orthorhombic CdZn2PbSSe3 (Pmm2, No. 25) by r2SCAN (remark: doubtful: the cell and its end members may not have kept one structure) -> PbCd3SSe3–PbZn3SSe3 mixing energy (Pmm2 endmembers as reference) 13.64 meV per atom